Task: estimate the DFT (LDA) result for a (112̄0)-oriented surface of zirconium sulfocarbide MAX phase (6.8 Å film).
Answer: density of states within about 0.2 eV of the Fermi level 0.557 states/eV per atom

Task: estimate the DFT-r2SCAN result for a neutral vacant Rb site (VRb) in monoclinic rubidium cyanamide (Rb₂CN₂) in C2/m, monoclinic (35-atom cell).
Answer: mean outward shift of the defect site's first shell of neighbours -0.047 Å and largest shift of a host atom 1.654 Å